Simulation summary

- C₁₄H₁₅N₅O₆ (Pc, #7): r2SCAN+rVV10 shifted to the HSE06 gap zero-frequency electronic refractive index 1.86, ion-clamped dielectric constant 3.45, n at 589 nm 2.06, long-wavelength Δn 0.663, optical anisotropy Δn (589 nm) 1.084, direct absorption onset at α = 1 μm⁻¹ 2.61 eV
- PbAtBr₂ (C2/m, #12): r2SCAN+rVV10 shifted to the HSE06 gap zero-frequency electronic refractive index 2.27, ion-clamped dielectric constant 5.15, n at 589 nm 2.49, long-wavelength Δn 0.558, optical anisotropy Δn (589 nm) 0.828, direct absorption onset at α = 1 μm⁻¹ 2.62 eV
- CaCoRuO₆ (P312, #149): r2SCAN+U shifted to the HSE06 gap zero-frequency electronic refractive index 3.11, ion-clamped dielectric constant 9.65, n at 589 nm 3.27, long-wavelength Δn 0.609, optical anisotropy Δn (589 nm) 1.578, direct absorption onset at α = 1 μm⁻¹ 1.32 eV
- LiAg₂IrF₈ (P2/m, #10): r2SCAN+rVV10 shifted to the HSE06 gap zero-frequency electronic refractive index 2.94, ion-clamped dielectric constant 8.66, n at 589 nm 0.98, long-wavelength Δn 1.520, optical anisotropy Δn (589 nm) 0.634, direct absorption onset at α = 1 μm⁻¹ 0.67 eV